With HSE06 hybrid DFT, we obtain for In₅N₃As₂ [R-3m, #166] a calculated energy band gap of 0.00 eV.
Calculations on a (1 0 0) slab of SnGeSi₄ [I-4m2, #119] (4.0 Å film, hydrogen-capped) with r2SCAN meta-GGA yield a calculated energy band gap of 1.76 eV.
With v2-sregTM, we obtain for a sheet of Hf2TaSe6 [R-3] (4 layers) a calculated energy band gap of 0.00 eV.
Calculations on a (10-10) slab of Pd₂Sn [P-62m, #189] (6.4 Å film) with HSE06 hybrid DFT yield a calculated energy band gap of 0.00 eV. In experiments on bulk Pd2Sn (C37, Pnma), the band gap is 0 eV (a metal, no gap).
Calculations on a (11-20) film of PdAgSn2 (about 10 Å thick, with Sb for the outermost Sn) with HSE06 hybrid DFT yield a calculated energy band gap of 0.00 eV.
Calculations on a (1 1 0) slab of MoNi₂Zn [P4/mmm, #123] (9.3 Å film) with HSE06 hybrid DFT yield a calculated energy band gap of 0.00 eV.
Calculations on the (100) surface of Sc3FeC4 [Immm] (5.0 Å film) with HSE06 hybrid DFT yield a calculated energy band gap of 0.00 eV. In experiments on bulk Sc3FeC4 (Immm), the band gap is 0 eV (a metal, no gap).
Calculations on a (101) slab of IrAuSn₄ (about 11 Å thick ({111} on the underlying cubic axes), with In for the outermost Sn) with HSE06 hybrid DFT yield a calculated energy band gap of 0.00 eV.